DFT results

Q: What does DFT (LDA) give for LiOH (space group P4/nmm) (-2% biaxial strain in the (001) plane)?
A: The effective mass of electrons is 0.69 m0.

Q: What does DFT-PBE give for MgZn5O6 (space group Cm) (+3.6% uniaxial strain along [001], other dimensions held)?
A: The effective mass of electrons is 0.17 m0.

Task: estimate the DFT (LDA) result for S4Se2Sn3 (space group P-3m1) (under biaxial strain of +1.5% in the (0001) plane).
Answer: effective mass of electrons 0.32 m0

Task: estimate the mBJ result for AsNa3Se3 (space group P2_13).
Answer: effective mass of electrons 2.25 m0

Task: estimate the DFT-PBE result for a two-dimensional structure of ScCl3 (scandium(III) chloride) (constrained to the FeCl3 lattice).
Answer: effective mass of electrons 1.71 m0

Q: What does r²SCAN+D3(BJ) give for Sn2S3Se (space group Cm) (at 3 GPa) (remark: doubtful)?
A: The effective mass of electrons is 0.31 m0.

Q: What does DFT-r2SCAN give for Li2NbO6Sb (space group R-3) (+1% axial strain in the [11-20] direction) (remark: doubtful)?
A: The effective mass of electrons is 0.72 m0.

Task: estimate the DFT-PBE result for ordered Ge0.7Si0.3 (space group R3m) (external pressure of 2 GPa) (remark: doubtful).
Answer: effective mass of electrons 0.20 m0

Q: What does DFT-PBE give for m-hafnia (+2% axial strain in the [010] direction)?
A: The effective mass of electrons is 1.25 m0.

Task: estimate the DFT-PBEsol result for GeMgSb2 (space group Pna2_1).
Answer: effective mass of electrons 0.05 m0

Task: estimate the DFT-PBEsol result for CdO8Sc4Zn (space group F-43m) (constrained to the CdZnIn4O8 lattice).
Answer: effective mass of electrons 0.35 m0

Task: estimate the optB88-vdW result for C2SiTi (space group P3m1).
Answer: effective mass of electrons 0.92 m0